According to DD-PBE0 on HSE06 geometries, Cd on Ga's site next to a vacancy of P in zinc-blende GaP [F-43m] (charge +1, spin 1/2, about Cs symmetry, nucleus: Ga with 4 P at 2.36 to 2.39 Å, 3.68 Å from the atom with the most spin, mean of 2 alike, the higher in isotropic coupling's size of 2 such) (remark: this charge is never the stable one) has an atomic spin population (Voronoi partitioning) of 0.007 electrons.

According to r2SCAN+rVV10, Br-for-NH₂ exchanged GaN(101̄0) at 1.0 per nm², with one NH₂ on each top Ga and one H on each top N before the exchange (0.99 nm² slab cell) has a number of back bonds broken in the simulation cell of 0.

At the hybrid DFT (HSE06) level, a Ga atom (bonded to 1 H at 1.81 Å and 4 N at 1.97 to 2.02 Å; bonded to the added H; 4.0 Å into the GaN from the interface at the N face (000-1) of GaN) at interstitial H (charge -1; 4.7 Å into the GaN from the interface at the N face (000-1) of GaN) in a stack of Si3N4 on the polar faces of GaN (remark: one small model of the interface) shows a net charge on Ga from ground-state IAO population analysis of 0.83 e.

At the hybrid DFT (HSE06) level, O interstitial near SiO₂ on polar-face 4H-SiC (0.7 Å into the amorphous SiO2 from interface 1, the Si face, (0001), of 4H-SiC against SiO2, bonded to 1 C + 1 Si at charge +2, bonded to 1 Si at charge -2) (remark: one site in one model) shows a net spin magnetic moment in charge state +2 of 0.00 μ_B, a minimum bond length at the O atom (O–C bond), charge state +2 of 1.253 Å and an intrinsic atomic orbital charge, O atom, q = +2 of -0.35 e.

At the DFT (r2SCAN) level, a missing As atom near the interface of Al₂O₃ on In₀.₅Ga₀.₅As(001) terminated by cations (IF 1, upper cation-terminated (001) In₀.₅Ga₀.₅As face against Al₂O₃, depth 4.9 Å in In₀.₅Ga₀.₅As, NN: 2 Ga, 2 In) (remark: one site in one model; the defect moves or rebonds away from this site; includes a wider rearrangement of the stack; the same calculation in HSE06 missed its lab check) shows a U_eff = E(q+1) + E(q−1) − 2E(q) at q = -2 of 0.01 eV.

At the DD-PBE0 on HSE06 geometries level, a pair made of a Ca-for-Ga substitution and an O monovacancy in beta-Ga₂O₃ [No. 12] (charge +2, spin 1/2, on the Ga site with 4 O at a mean 1.84 Å and the O site with 3 Ga at a mean 1.91 Å, about C1 symmetry, nucleus: Ga with 4 O at 1.82 to 1.85 Å, 3.33 Å from the atom with the most spin) shows a ⁶⁹Ga quadrupole coupling constant of 17.1 MHz and an atomic spin population (Voronoi partitioning) of -0.002 electrons.

According to CCSD(T)//ωB97X-D3(BJ), the gas-phase dissociative ionization e⁻ + AlMe2(CH2SiMe3) → AlMe2⁺ + CH2SiMe3 + 2 e⁻ (remark: not checked against measurements) has a thermodynamic threshold energy at 0 K of 9.79 eV.

According to PBEsol on HSE06 geometries, a pair made of a Mg-for-Ti substitution and a H interstitial defect in rutile TiO₂ [No. 136] (charge 0, spin 1/2, about C1 symmetry, nucleus: O with 3 Ti at 1.93 to 1.99 Å, 2.72 Å from the atom with the most spin) (remark: this charge is never the stable one) has an isotropic hyperfine interaction with the oxygen-17 nucleus of -5.32 MHz, an anisotropic ¹⁷O hyperfine coupling constant b (A∥ = a + 2b) of -7.27 MHz, a ¹⁷O quadrupole coupling constant of 1.05 MHz and an atomic spin population (Voronoi partitioning) of 0.045 electrons.

At the PBEsol on rescaled r2SCAN geometries level, an added argon atom in amorphous MoN (average over simulation cells, zero-point energy not included) (remark: not checked against measurements; a saddle's energy may be too low, if the glass itself settled; leaves out a cell with no converged saddle; for H in metallic glasses such barriers are mostly above the measured ones; a learned potential made the glass) shows a permeation activation energy E_perm per argon atom, from the gas phase of 7.47 eV.

According to HSE06 on r2SCAN geometries, an O atom (bonded to 3 In and 1 Zn; 3.96 Å from the defect) at an O vacancy (charge +2; the missing O was bonded to 3 In and 1 Ga; nearest metals In at 2.4 Å, In at 2.4 Å, In at 2.5 Å, Ga at 2.6 Å and Ga at 2.6 Å) in amorphous In-Ga-Zn oxide (In:Ga:Zn = 2:3:1) (remark: such values missed their lab check; a learned potential made the glass; includes a lasting rearrangement of the glass) has a C_Q(¹⁷O) of -1.61 MHz.

At the HISS level, N on O's site near the interface of amorphous Al2O3 on amorphous InGa3Zn2O8 (6.3 Å into the amorphous InGa3Zn2O8 from interface 1, at a site bonded to 1 Ga + 2 In + 1 Zn, Fermi level at the VBM of amorphous InGa3Zn2O8, against N2 molecules and O2 molecules) (remark: one site in one model; includes a wider rearrangement of the stack; its depth differs with its charge; not checked against measurements) shows a formation energy (q = +2) of -0.68 eV.

At the PBEsol on rescaled r2SCAN geometries level, cleavage through a sheet of Cu on Ir sites in the (111) plane of Ir [Fm-3m] (3.91 Cu per nm² or 1 per 4 primitive cells of the plane, neutral cell, cut between atomic planes 2.22 Å apart) (remark: the same calculation in r2SCAN missed its lab check) shows an E_seg per Cu atom (bulk → relaxed cleavage surface, negative values weaken cohesion) of -0.24 eV and a relative change in relaxed work of separation with respect to the pure crystal of -2.8 %.

At the harmonic transition-state theory on RPBE//rev-vdW-DF2 level, the reaction Ta(Cp)* → Ta* + (Cp)* on Si-terminated TaSi2(10-12) precovered with 15.7 Si per nm² (slab cell with a surface area of 1.53 nm²) (remark: the surface itself rearranges; the layer rearranges into a lower form than its reference; an adsorbed state may be short-lived; the layer has a lower arrangement that the search missed; the layer is metastable; DFT didn't follow the whole path) shows a log₁₀(k_−1/s⁻¹), reverse step, per site with θ = 1 for each reacting adsorbate, T = 300 °C of -2.3.

According to optB88-vdW//rev-vdW-DF2, the reaction Rh(CH2CHCH2)(CO)* → Rh(CH2CHCH2)* + CO* on Si-terminated MnP-type RhSi(011) (axes b < a < c) precovered with 6.3 Cl per nm² (slab cell with a surface area of 1.58 nm²) (remark: this method puts whole depositions too far uphill) has a reaction energy at infinite separation of the adsorbed species of -0.16 eV.

According to r2SCAN ΔSCF on HSE06 geometries, an O atom (bonded to 1 H at 0.97 Å, 1 Si at 1.67 Å and 1 Ga at 2.05 Å; bonded to the added H; 1.0 Å into the amorphous SiO2 from the interface) at an N vacancy with added 2 H (charge +3; 0.3 Å into the amorphous SiO2 from the interface) in a stack of SiO₂/GaN(11̄00) interface (remark: atoms' shifts narrowly missed their lab check; one small model of the interface; atoms move off their sites; the passivant doesn't stay bonded at the defect; a lower structure may be missing) has an O 1s XPS peak shift toward higher binding energy from the average position inside the amorphous SiO₂ before the defect is introduced of 3.23 eV.

According to r2SCAN+rVV10, the P21/c monoclinic phase of HfO₂ with Li dopants at 6.25% of cation sites and charge-neutralizing O vacancies at 4.69% of sites (fully relaxed Hf₃₀Li₂O₆₁ supercell, one special quasi-random structure) has a mean Born effective charge on Li atoms of 1.15 e, a mean Born effective charge on Hf atoms of 5.03 e and a mean Born effective charge on O atoms of -2.51 e.